hydrogen-terminated Si(001)-2×1 surface, reaction Si2H6(g) + H* → SiH3* + SiH4(g) (exchange with a surface group; the molecule's Si atom gives one of its own H atoms to the leaving group, and takes the surface's) at a surface Si atom, 2.36 nm² cell by transition-state theory on ωB97M-V//r2SCAN+rVV10 (remark: not checked against measurements) -> base-10 logarithm of the rate constant (s⁻¹) at 800 °C, with the adsorbed state as the initial state 3.8, base-10 logarithm of the rate constant (s⁻¹) at 1000 °C, with the adsorbed state as the initial state 5.2
amorphous SiO2 surface with an OH density of 4.1 nm⁻², etch step (*O)2Si(OH)2 + H2O(g) + H2O(g) → (*O)Si(OH)3 + *OH + H2O(g) (H2O breaking the Si-O back bond, with a second H2O as the proton's relay), at a site where one Si atom starts bonded to O at 1.60, O at 1.63, O at 1.64, O at 1.64 Å, 1.45 nm² cell by transition-state theory on ωB97M-V//r2SCAN+rVV10 with a CCSD(T) cluster correction (remark: r2SCAN+rVV10 missed its lab check on barriers; a higher saddle may lie on the way; one patch of a glass that a learned potential made; one site of one small amorphous model; the surface is metastable, as it has a lower form) -> base-10 logarithm of the forward rate constant in s⁻¹ at 25 °C, with the adsorbed state as the initial state -11.7, base-10 logarithm of the forward rate constant in s⁻¹ at 250 °C, with the adsorbed state as the initial state -2.6, base-10 logarithm of the forward rate constant in s⁻¹ at 600 °C, with the adsorbed state as the initial state 2.2
H-covered Si(001)-2×1, with its top layer of Ge, reaction H* + H* → H2(g) (recombinative desorption; both atoms leave one Ge atom) with both atoms from the first of two neighbouring top atoms that aren't dimerised (GeH-H and GeH-H), 2.36 nm² cell by transition-state theory on RPBE//r2SCAN+rVV10 (remark: r2SCAN+rVV10 missed its lab check on barriers) -> log10[k(400 °C)/s⁻¹] 2.3, log10[k(600 °C)/s⁻¹] 4.9, log10[k(800 °C)/s⁻¹] 6.6, log10[k(1000 °C)/s⁻¹] 7.7